Calculations on ordered Ga0.4Al0.6P [Cm] (+0.75% uniaxial strain along [100]) with N12 yield a median of the energy distribution of optical transitions of 4.758 eV.

With HSE06+BSE, we obtain for Ba2BiTaO6 [R-3] a median of the energy distribution of optical transitions of 6.090 eV.

With DFT (r2SCAN), we obtain for stannite Cu2ZnGeS4 [I-42m] (+3% uniaxial strain along [001]) a median of the energy distribution of optical transitions of 5.070 eV, an elastic strain energy of 3.143 meV atom⁻¹ and an axial stress under uniaxial loading (tensile positive) of 1.965 GPa.

With TASK, we obtain for barium aluminum titanium oxide (BaAl2TiO6) [R-3] a median of the energy distribution of optical transitions of 10.79 eV.

With AK13, we obtain for Tl3SeO3F3 [R3m] a median of the energy distribution of optical transitions of 7.923 eV.

Calculations on hafnium oxide (HfO3) [Cmcm] (-1% biaxial strain in the (010) plane) with MS0 yield a median of the energy distribution of optical transitions of 10.12 eV.

Calculations on Kr [Fm-3m] with rev-vdW-DF2 yield a median of the energy distribution of optical transitions of 12.37 eV and an energy with respect to the hexagonal close-packed structure of 0.02 meV atom⁻¹.

With mTASK, we obtain for MgZnGa2Al2O8 [Imm2] (-1.5% biaxial strain in the (001) plane, other dimensions held) a median of the energy distribution of optical transitions of 14.79 eV.

With DFT-PBEsol, we obtain for Sr2BiSbO6 [R-3] (on the lattice of Ca2BiSbO6) a median of the energy distribution of optical transitions of 7.045 eV.

Calculations on TiSe2 [Pbcn] with DFT (r2SCAN) yield a median of the energy distribution of optical transitions of 1.527 eV.

Calculations on Y2Sc2InN5 [Immm] with hybrid DFT (HSE06) yield a median of the energy distribution of optical transitions of 6.137 eV.

Calculations on calcium titanium oxide (CaTi2O5) [P-1] (on the lattice of CaGe2O5) with DFT (r2SCAN) yield a median of the energy distribution of optical transitions of 7.306 eV.